We ran DD-PBE0 on HSE06 geometries on Nb_i in diamond cubic Si (Fd-3m) (charge +1, spin 1, about C3v symmetry, nucleus: Si with 4 Si at 2.35 to 2.36 Å, 4.52 Å from the atom with the most spin, mean of 3 alike) (remark: sensitive to the k-mesh) and found that its site spin magnetisation (Voronoi-cell integration) is 0.005 electrons.